ZrC (space group Fm-3m), dissolved Au, rich limits set by the pure elements or spontaneous vacancies, ignoring other compounds
functional: r2SCAN
remark: this method missed its lab check; this route is in doubt
equilibrium activation energy of diffusion by Zr vacancies, from its most stable site (Zr-rich): 13.11 eV
equilibrium activation energy of diffusion by Zr vacancies, from its most stable site (C-rich): 9.68 eV

ZrSi2 (space group Cmcm), dissolved Ti, rich limits set by the pure elements or spontaneous vacancies, ignoring other compounds
functional: RPBE on r²SCAN geometries
remark: the same calculation in r2SCAN missed its lab check
equilibrium activation energy of diffusion by Zr vacancies, from its most stable site (Zr-rich): 8.17 eV
equilibrium activation energy of diffusion by Zr vacancies, from its most stable site (Si-rich): 5.96 eV